Simulation summary

AlPb2TaO6 [Amm2] by r2SCAN+rVV10 -> E_form -2.5 eV per atom
MnFeNi6 [P4/mmm] by PET-OMat-S (machine-learned potential) -> lowest optical phonon frequency at Γ (imaginary shown as negative) 88.80 cm^-1
ordered W₀.₅Mo₀.₅O₃ [#123] by vdW-DF-cx -> DOS near EF (about ±0.2 eV) 0.111 states/eV per atom
Pt₂Ni₂GeSi₃ [#6], (001) plane strained biaxially by +1.6% by PBEsol -> atomic volume 14 Å3/atom
intermetallic La₂Ag₄LiMg [#123] by revPBE -> DOS near EF (about ±0.2 eV) 0.770 states/eV per atom
GeSi₂N₄ [#160], 8 GPa by r2SCAN -> harmonic mean of the directional hole effective masses 0.840 mₑ
Hg2Zn2S3Se [P3m1] by LDA (remark: doubtful: the gap is so narrow that the bands may be crossed or inverted) -> calculated energy gap 0.0 eV
VWS₂Se₂ [#156], in the unit cell of NbWS₂Se₂ by rev-vdW-DF2 -> magnetic moment per atom 0.1 μB/atom
intermetallic Ir₃Pd [#221] by PBEsol (remark: without LO-TO splitting) -> highest optical phonon frequency at Γ 217 cm^-1
Re2S3Se [P3m1] by PBE+D3(BJ) -> atomic volume 17 Å3/atom
AuCuSn2 [R3], +2% biaxial strain in the (0001) plane, other dimensions held by PBE -> calculated energy gap 0.0 eV
trigonal Se [P3221], -0.8% biaxial strain in the (10-10) plane by PET-OMat-S+D3(BJ) (machine-learned potential) -> lowest optical phonon frequency at Γ (imaginary shown as negative) 115.7 cm^-1
C14 NbMn₂ by PBEsol -> magnetic moment per atom 0.2 μB/atom
copper indium telluride CuInTe₂ [#123] by PBE (remark: doubtful: it includes the strain energy of another functional's geometry) -> E_form 0.0 eV per atom; vs measured: CuInTe2 (I-42d): formation enthalpy = -107.1 kJ/mol, or -0.2775 eV/atom
tantalum tungsten selenide TaWSe₄ [#12], (100) plane strained biaxially by +3% by optB88-vdW (remark: doubtful) -> DOS near EF (about ±0.4 eV) 0.459 states/eV per atom
zinc-blende AlP [#216] by HSE03 -> calculated minimum vertical band gap 3.782 eV; vs measured: smallest direct gap = 3.62 eV
hafnium rhenium silicide HfReSi [#189] by PBEsol -> E_form -0.8 eV per atom
intermetallic AgAu₂Sn [#25], +2.4% uniaxial strain parallel to [010] by PBEsol -> atomic volume 18 Å3/atom
Fe₂CO [#166], magnetic ordering: ferromagnetic by r2SCAN -> DOS near EF (about ±0.4 eV) 0.756 states/eV per atom, spin polarization near the Fermi level -74.62 %, max. atomic spin moment ms 2.121 Bohr magnetons
zirconium tantalum carbide ZrTa₃C₄ [#25] by PET-OMat-S (machine-learned potential) -> atomic volume 12 Å3/atom
silver tin antimonide Ag₁₂Sn₃Sb [#25] by PET-OMat-S (machine-learned potential) -> atomic volume 20 Å3/atom
cubic LaCoO₃, 3 GPa by PBEsol -> magnetic moment per atom 0.3 μB/atom; vs measured: LaCoO3 (phase not stated): saturation moment per atom = 0.12 μB (10 K, tensile-strained epitaxial film on LSAT(110), magnetization curve)
BeSiCO [#25] by PBEsol -> atomic volume 9 Å3/atom
CdHg5Te6 [P31m], +1.5% shear strain between [1-100] and [0001] by PBEsol -> strain energy 0.262 meV per atom, shear stress σs 0.164 GPa
potassium sodium nickel fluoride KNaNiF₄ [#42], (110) plane strained biaxially by +2% by r2SCAN (remark: doubtful) -> calculated energy gap 3.4 eV
platinum selenide PtSe₂, 2D slab, uniaxial ΔL/L0 = +1% along the in-plane direction orthogonal to a shortest lattice vector by PBEsol (remark: doubtful) -> electron band mass 0.28 mₑ
SiNbCN [P4/mmm] by MACE-MPA-0 (machine-learned potential) -> lowest optical phonon frequency at Γ (imaginary shown as negative) -430.1 cm^-1
intermetallic Al₃Sn [#223], in the unit cell of Zr₃Sn by PBEsol -> calculated energy gap 0.0 eV
titanium platinum aluminum phosphide Ti₂Pt₂AlP [#160] by PET-OMat-S (machine-learned potential) -> second-order elastic constant C44 43.98 GPa
barium oxide BaO₂ [#62] by PBE -> calculated minimum vertical band gap 3.612 eV
silver iodide AgI [#186], initialized in the P63mc phase by PBE+D3(BJ) -> cell length a 4.436 angstrom, length of lattice vector c 14.60 angstrom, volumetric mass density 6.267 g/cm^3, mean nearest-neighbor separation 2.876 angstrom, minimum distance from Ag to any other atom 2.875 angstrom; vs measured: AgI (β, wurtzite, P63mc): density = 5.67 g/cm³
Sb2Se3 [Pnma] by HSE06@PBE -> calculated minimum vertical band gap 1.238 eV; vs measured: smallest direct gap = 1.17 eV (orthorhombic, 298 K)